Calculated properties

HfTiSe4 (space group P-3m1, trigonal)
functional: rVV10
density of states within about 0.4 eV of the Fermi level: 0.239 states/eV per atom

Pt4SSe4Te3 (space group P3m1, trigonal), neutral V_Pt defect (next to 6 Te), 36 atoms/cell
functional: PBE+D3(BJ)
density of states within about 0.4 eV of the Fermi level: 0.362 states/eV per atom

Ge3Si2C (space group P3m1, trigonal), Al_Ge defect (site 2 of 3), with 8.33% aluminum
functional: GFN1-xTB (tight binding)
density of states within about 0.4 eV of the Fermi level: 0.226 states/eV per atom

Zr2CN (space group R-3m)
functional: PBEsol
density of states within about 0.4 eV of the Fermi level: 0.269 states/eV per atom

Sn2CSi (space group P3m1, trigonal), N_C defect, with 11.1% nitrogen
functional: PBE
density of states within about 0.4 eV of the Fermi level: 0.215 states/eV per atom

Ag5Pb2O6 (space group P-31m), Ga substituting for Pb, 1 in 4
functional: r2SCAN+SOC
density of states within about 0.4 eV of the Fermi level: 0.062 states/eV per atom

hexagonal hafnium diboride, +1.6% biaxial strain in the (0001) plane
functional: PBEsol
density of states within about 0.4 eV of the Fermi level: 0.089 states/eV per atom

Pd4GeSi3 (space group Pm, monoclinic), with -3% equibiaxial strain parallel to (010) in the ordered crystal's frame
functional: PBEsol
density of states within about 0.4 eV of the Fermi level: 0.268 states/eV per atom

HfTiVN3 (space group P3m1, trigonal), O_N defect (next to 3 Hf and 3 Ti), with 16.7% oxygen
functional: PBEsol
density of states within about 0.4 eV of the Fermi level: 0.515 states/eV per atom

Sc3TiN4 (space group Pm-3m, cubic)
functional: vdW-DF-cx
remark: doubtful
density of states within about 0.4 eV of the Fermi level: 0.170 states/eV per atom

hexagonal pentavanadium trisilicide, Mo_V defect (8-fold site), 1 out of 20
functional: PBE
density of states within about 0.4 eV of the Fermi level: 0.970 states/eV per atom
spin polarisation near the Fermi level: 0.62 %
largest spin moment on one atom: 0.111 μB

Ti2SnN3Br (space group P4/mmm, tetragonal)
functional: PBE
density of states within about 0.4 eV of the Fermi level: 0.464 states/eV per atom

TaMoSe4 (space group P-6m2, hexagonal)
functional: LAK
density of states within about 0.4 eV of the Fermi level: 0.336 states/eV per atom

RuRhGa2 (space group Fm-3m, cubic), neutral V_Rh defect, 32 atoms/cell
functional: PBEsol
density of states within about 0.4 eV of the Fermi level: 0.373 states/eV per atom

fcc elemental silver, Pd_Ag defect, with 12.5% palladium
functional: PBEsol
remark: doubtful
density of states within about 0.4 eV of the Fermi level: 0.267 states/eV per atom

HfTiGe2Si2 (space group F222, orthorhombic), W_Hf defect, with 25% tungsten
functional: PW91
density of states within about 0.4 eV of the Fermi level: 0.323 states/eV per atom

Sr2TiRuO6 (space group P4/mmm, tetragonal), La_Sr defect, 1 out of 8
functional: r2SCAN
density of states within about 0.4 eV of the Fermi level: 0.337 states/eV per atom

TiMoS4 (space group P-6m2, hexagonal), neutral V_Ti defect, 24 atoms/cell
functional: GFN1-xTB (tight binding)
remark: doubtful: it relaxed to a cell whose proportions differ from the given one's by over 8%
density of states within about 0.4 eV of the Fermi level: 0.177 states/eV per atom

TiVCN (space group P4/mmm, tetragonal)
functional: r2SCAN
density of states within about 0.4 eV of the Fermi level: 0.517 states/eV per atom

LaCu2 (space group P6/mmm), Y substituting for La, 1 in 12
functional: RPBE
density of states within about 0.4 eV of the Fermi level: 0.662 states/eV per atom

α-AuSe (space group C2/m), P substituting for Se (site 1 of 2), 1 in 12
functional: r2SCAN+D3(BJ)
density of states within about 0.4 eV of the Fermi level: 0.197 states/eV per atom

TaNbN2 (space group P-6)
functional: PBEsol
density of states within about 0.4 eV of the Fermi level: 0.127 states/eV per atom

Nb2Se3S, nanosheet
functional: rSCAN
remark: doubtful
density of states within about 0.4 eV of the Fermi level: 0.634 states/eV per atom

ScCo2Si2 (space group I4/mmm), Ni substituting for Co, 1 in 10
functional: PBEsol
density of states within about 0.4 eV of the Fermi level: 0.578 states/eV per atom